Simulation summary

[r2SCAN] KNa4PI2 in R-3m: net spin moment = 0.00 Bohr magnetons per atom
[r2SCAN+rVV10] tetragonal CsRbCu4F12 in I-4m2, No. 119: net spin moment = 0.00 Bohr magnetons per atom
[r2SCAN] tetragonal Cr4B in P-4m2, No. 115: net spin moment = 0.00 Bohr magnetons per atom
[r2SCAN] monoclinic In2GeS5 in C2/m, No. 12: net spin moment = 0.00 Bohr magnetons per atom
[r2SCAN] Ti2MnIr in P4/mmm: net spin moment = 0.00 Bohr magnetons per atom
[r2SCAN+rVV10] trigonal Mn2PdBi2 in P3m1, No. 156: net spin moment = 0.88 Bohr magnetons per atom
[r2SCAN+U+rVV10] monoclinic NbMoO2Br4 in C2/c, No. 15: net spin moment = 0.00 Bohr magnetons per atom
[r2SCAN+rVV10] monoclinic Cu2Mo2S5 in P21/c, No. 14: net spin moment = 0.00 Bohr magnetons per atom